When an O atom (neighbours Ga at 1.82 Å (which has 4 O), Zn at 1.92 Å (4 O), Zn at 1.98 Å (3 O); 2.96 Å from the defect) at interstitial H (charge -1; as H on metal; nearest metals Zn at 1.6 Å, Zn at 1.7 Å, Ga at 2.7 Å, Zn at 3.1 Å and In at 3.1 Å) in underdense amorphous InGaZnO₄ of density 5.24 g/cm³ is calculated with LAK ΔSCF on r2SCAN geometries (remark: not checked against measurements; a learned potential made the glass; usually not the lowest form at this charge; without the cell's charged background, about 0.2 eV higher per unit of positive charge), the core-level O 1s binding-energy shift (relative to its element's mean in the defect-free film) is -0.26 eV.
When Si₂H₆ coadsorbed with acac on Rh(111) (acac preadsorbed at 1.3 nm⁻²) (1.57 nm² cell, acac: acetylacetonate) is calculated with optB88-vdW//rev-vdW-DF2 (remark: the same calculation in rev-vdW-DF2 missed its lab check on clean surfaces; an adsorbed state may be short-lived; only a state on top of the layer, and a chemisorbed one may have been missed; it may split as it lands), the adsorption energy (negative if bound) is -0.35 eV.
We ran ωB97X-D3(BJ) on the gas-phase reaction Hf(CH3O)3Cp + Si(O)(OSiH3)2 → Hf(OSi(OSiH3)2(cyclo[CHCHCHCHCH]))(CH3O)3 (second reactant: a molecular model of a silanone, which is an Si=O; surface modeled: silica) and found that its Hf-C distance (reacting bond in the first reactant) is 2.51 Å, its Hf-C Mayer bond order (reacting bond in the first reactant) is 1.56 and its Hirshfeld charge on the Hf in the first reactant is 0.73 e.
We ran PBEsol on rescaled r2SCAN geometries on a freestanding NW (wire axis ∥ [110], D = 0.58 nm) of MoSi₂ in #139 (wire stoichiometry Mo₃Si₆, 9 atoms in the 1D unit cell) (remark: not checked against measurements; partly reconstructed from the ideal cut) and found that its excess energy over the bulk crystal (0 K) is 1.497 eV/atom and its excess energy per nominal surface area (0 K) is 2.62 J/m².